Computed values

intermetallic HfCo2Cu in P4/mmm by r2SCAN => average QTAIM atomic volume of Hf 12.1 Å3, average QTAIM atomic volume of Co 13.1 Å3, average QTAIM atomic volume of Cu 12.9 Å3
intermetallic Ta2Rh3Pt3 in Pmmm by r2SCAN => absorptive part of the interband relative permittivity at 0.5 eV 25, absorptive part of the interband relative permittivity at 0.75 eV 35, absorptive part of the interband relative permittivity at 1 eV 48, absorptive part of the interband relative permittivity at 1.25 eV 37, absorptive part of the interband relative permittivity at 1.5 eV 23, absorptive part of the interband relative permittivity at 2 eV 36
RbAgPuSe2S in P21/m by r²SCAN+rVV10 => average QTAIM atomic volume of Rb 28.2 Å3, average QTAIM atomic volume of Ag 20.0 Å3, average QTAIM atomic volume of Pu 19.5 Å3, average QTAIM atomic volume of Se 35.1 Å3, average QTAIM atomic volume of S 30.2 Å3
Hf5Mn4In in P4/mmm by r2SCAN => mean Bader charge on hafnium atoms 1.00 e, mean Bader charge on manganese atoms -1.04 e, mean Bader charge on indium atoms -0.85 e
CeHS in P63/mmc by r²SCAN shifted to the HSE06 gap => refractive index n (λ → ∞) 2.49, ε_∞ 6.22, refractive index at 589 nm 2.78, optical birefringence (λ → ∞) 0.089, double refraction for 589 nm light 0.285, direct absorption onset at α = 1 μm⁻¹ 2.07 eV
In2Al4O9 (indium aluminum oxide) in P-3c1 by r2SCAN => elastic stiffness C11 408 GPa, elastic stiffness C12 171 GPa, elastic stiffness C13 119 GPa, elastic stiffness C33 384 GPa, elastic stiffness C44 92.2 GPa, elastic stiffness C14 22.2 GPa
La3AsN in C2/m by r²SCAN+rVV10 => distance between the nearest lanthanum and nitrogen atoms 2.33 Å, distance between the nearest lanthanum and arsenic atoms 3.07 Å
Na3Tl3SnI8 (sodium thallium tin iodide) in R-3m by r²SCAN+rVV10 => energy above the convex hull 26 meV atom⁻¹, atomisation energy per atom 2.67 eV/atom, crystal density 5.12 g/cm3, ΔH_f (incl. SOC) -0.919 eV/atom
intermetallic TaRuIrZn in F-43m by r2SCAN => Drude plasma frequency 1.23 eV, v_F,rms 3.55 ×10⁵ m/s, bulk resistivity × electron mean free path 132 ×10⁻¹⁶ Ω m²
CuMnF6 (copper manganese fluoride) in R-3 by r²SCAN+U => shear modulus of elasticity 29.4 GPa, Young's modulus 70.9 GPa, Poisson coefficient 0.21, crystal density 4.19 g/cm3, inverse volume compressibility 35.5 GPa, universal elastic anisotropy index 1.2
SrPdAuSi2 (strontium palladium gold silicide) in I-4m2 by r2SCAN => density of states at the Fermi energy including spin-orbit interaction 0.41 per eV per atom
Ca2Pd4InSi3 (calcium palladium indium silicide) in P-4m2 by r2SCAN => n(Pd 4d) per atom summed over filled states 9.3, normalized first moment of the occupied Pd 4d projected density of states about E_F -3.83 eV, n(In 5s) per atom summed over filled states 1.2, normalized first moment of the occupied In 5s projected density of states about E_F -6.01 eV, n(In 5p) per atom summed over filled states 2.3, normalized first moment of the occupied In 5p projected density of states about E_F -3.38 eV
Ag2MgSnSe4 (silver magnesium tin selenide) in I-4 by r²SCAN+rVV10 => main component V_zz of the EFG tensor at Mg -0.121 ×10²¹ V/m², EFG asymmetry (Mg) 0.00, absolute value of the nuclear quadrupole coupling constant of magnesium 0.581 MHz, Mg NQR frequency ν_NQR (highest line) 0.174 MHz, main component V_zz of the EFG tensor at Sn -0.46 ×10²¹ V/m², EFG asymmetry (Sn) 0.00
CsAgMnCl4 (cesium silver manganese chloride) in P21/m by r²SCAN+U+rVV10 => n(Cs 5p) per atom summed over filled states 6.0, DOS-weighted average of E − E_VBM over occupied Cs 5p states -7.06 eV, n(Ag 4d) per atom summed over filled states 9.9, DOS-weighted average of E − E_VBM over occupied Ag 4d states -1.69 eV, n(Mn 3d) per atom summed over filled states 5.2, DOS-weighted average of E − E_VBM over occupied Mn 3d states -2.92 eV
TlAgTe (thallium silver telluride) in Pnma by r²SCAN+rVV10 => elastic stiffness C44 20.1 GPa, elastic stiffness C55 13.4 GPa, elastic stiffness C66 15.7 GPa
CuAu-I Ga0.5Al0.5As by r2SCAN => compression modulus 74 GPa
Y5Sn2Sb2 (yttrium tin antimonide) in Cmce by r²SCAN+rVV10 => Y 4d partial density of states at the Fermi level per eV per Y atom 0.89, Sn 5s partial density of states at the Fermi level per eV per Sn atom 0.009, Sn 5p partial density of states at the Fermi level per eV per Sn atom 0.12, Sb 5s partial density of states at the Fermi level per eV per Sb atom 0.007, Sb 5p partial density of states at the Fermi level per eV per Sb atom 0.049
Na2ScReO6 in R-3 by r²SCAN + SOC => spin splitting ΔE_VB 0.00 meV, linear spin-splitting coefficient for holes 0.00 eV Å, conduction band spin-splitting energy 0.00 meV, CB spin-splitting coefficient α 0.00 eV Å
intermetallic MgHfPd6 in P4/mmm by r2SCAN => distance between the nearest hafnium and palladium atoms 2.79 Å, distance between nearest palladium atoms 2.79 Å, distance between the nearest magnesium and palladium atoms 2.80 Å
BiNiPuO6 in P-31c by r²SCAN+U => effective hole mass parallel to the ab plane 3.1 m0, hole mass parallel to the c-axis 1.5 m0
KTl2InF6 in I4/m by r2SCAN => n(K 3p) per atom summed over filled states 6.0, DOS-weighted average of E − E_VBM over occupied K 3p states -10.12 eV, n(Tl 6s) per atom summed over filled states 1.8, DOS-weighted average of E − E_VBM over occupied Tl 6s states -1.93 eV, n(Tl 6p) per atom summed over filled states 0.4, DOS-weighted average of E − E_VBM over occupied Tl 6p states -2.33 eV
AgNpO2(SeO3) in P-1 by r2SCAN => atomisation energy per atom 4.82 eV/atom, crystal density 7.04 g/cm3, ΔH_f (incl. SOC) -1.834 eV/atom
BaB2Se4 in Cccm by r²SCAN+rVV10 => B/G 2.01, compressional wave velocity 3.74 km/s, S-wave velocity V_S 2.04 km/s, Debye-averaged speed of sound 2.28 km/s, Θ_D 234 K, κ_ph,min 0.52 W/(m K)
C5H8O3S in P-1 by r²SCAN+rVV10 => heat of formation -0.41 eV/atom